## hexagonal WVGe (P-62m, no. 189)
PET-OMAD-S (machine-learned potential) results
volume: 14.5 Å³ per atom